Calculated properties

compound & symmetry & system & method & remark & result \\
\hline
diamond cubic silicon & - & complex formed by a substitutional C atom and a substitutional N atom, lowest-energy configuration for each charge state & HSE06 & - & lowest principal value of the elastic dipole (positive if it expands the crystal) (charge 0) -30.9 eV; middle principal value of the elastic dipole (positive if it expands the crystal) (charge 0) -30.9 eV; highest principal value of the elastic dipole (positive if it expands the crystal) (charge 0) -3.3 eV \\
MoNiP₈ & P-31c, trigonal & at the r2SCAN equilibrium geometry & r²SCAN + SOC + Boltzmann transport with a constant relaxation time & the same calculation in r2SCAN missed its lab check on Hall coefficients for a constant mean free path; the mean Hall coefficient's sign depends on the scattering that is assumed & ordinary weak-field Hall coefficient at 295 K (negative if electron-like) (field along a) -26.0 ×10⁻¹⁰ m³/C; ordinary weak-field Hall coefficient at 295 K (negative if electron-like) (field along c) -33.7 ×10⁻¹⁰ m³/C; ordinary weak-field Hall coefficient at 295 K (negative if electron-like) (averaged over directions) -28.6 ×10⁻¹⁰ m³/C \\